Simulation summary

We ran HISS on a (100) film of InAlO3 (about 10 Å thick (on the ordered crystal's own axes), with Se for the outermost O) and found that its electron affinity χ is 4.14 eV.

When a (010)-oriented surface of monoclinic Cd2Mg2S3Se [Cm] (d_slab = 8.2 Å) is calculated with PBEsol+D3(BJ), the electron affinity χ is 3.85 eV.

When the (010) surface of LiPoO2Br [P21/m] (6.1 Å film) is calculated with DFT-PBEsol, the electron affinity χ is 3.28 eV.

When the (100) surface of Ca2PdH4 [I4/mmm] (3.5 Å film) is calculated with DFT-PBEsol, the electron affinity χ is 3.22 eV.

We ran rVV10 on a sheet of Sn2S3Se [P-1] (2 layers) and found that its electron affinity χ is 5.72 eV.

We ran DFT-r2SCAN on the (001) surface of CaBi2O4 [C2/m] (18.3 Å film) and found that its electron affinity χ is 3.46 eV.

When a (11-20)-oriented surface of trigonal TlCaSbCl6 [P312] (d_slab = 14.0 Å) is calculated with HSEsol, the electron affinity χ is 3.23 eV.

We ran mBEEF on a (100)-oriented surface of tetragonal Al2BP2As [I-4m2] (d_slab = 9.1 Å) and found that its electron affinity χ is 5.13 eV.

We ran r2SCAN+SOC on a (010)-oriented surface of monoclinic scandium molybdenum nitride (Sc3MoN4) [P2/c] (d_slab = 12.4 Å) and found that its electron affinity χ is 2.00 eV.

When a (10-10) film of MgCd3Zn2S6 (about 12 Å thick ({11-20} on the underlying hexagonal axes)) is calculated with HSEsol, the electron affinity χ is 3.74 eV.

When a (001)-oriented surface of tetragonal ReCsO4 [I41/amd] (d_slab = 14.7 Å) is calculated with r2SCAN+rVV10, the electron affinity χ is 3.19 eV.

We ran DFT-PBEsol on a freestanding sheet of ordered MoS0.5Te1.5 (remark: doubtful) and found that its electron affinity χ is 4.12 eV.